{"formula": "hexagonal Ag2Mg3Ca", "sg": "P6_3/mmc", "xc": "r2SCAN meta-GGA", "unscreened plasma energy of free electrons [eV]": 5.84, "least unscreened plasma energy over polarisations [eV]": 5.36, "lowest plasmon [eV]": 8.46, "plasmonic quality −ε1/ε2 at 633 nm": 1.3, "sunlight absorbed by an opaque piece [%]": 22, "daylight through a 10 nm film [%]": 30}
{"formula": "tetragonal Sn2BaGe2", "sg": "I4/mmm", "xc": "r2SCAN meta-GGA", "unscreened plasma energy of free electrons [eV]": 4.89, "least unscreened plasma energy over polarisations [eV]": 3.35, "lowest plasmon [eV]": 11.67, "plasmonic quality −ε1/ε2 at 633 nm": 0.11, "sunlight absorbed by an opaque piece [%]": 35, "daylight through a 10 nm film [%]": 19}
{"formula": "cubic Cu3Sb", "sg": "Fm-3m", "xc": "r2SCAN meta-GGA", "unscreened plasma energy of free electrons [eV]": 4.77, "lowest plasmon [eV]": 13.60, "plasmonic quality −ε1/ε2 at 633 nm": 0.04, "sunlight absorbed by an opaque piece [%]": 35, "daylight through a 10 nm film [%]": 10, "mean interband ε2 from 800 to 2500 nm": 33}
{"formula": "tetragonal PtY2Ge2", "sg": "P4/mbm", "xc": "r2SCAN meta-GGA", "unscreened plasma energy of free electrons [eV]": 2.48, "least unscreened plasma energy over polarisations [eV]": 2.35, "lowest plasmon [eV]": 15.06, "sunlight absorbed by an opaque piece [%]": 51, "daylight through a 10 nm film [%]": 24, "width of hyperbolic range [eV]": 0.00}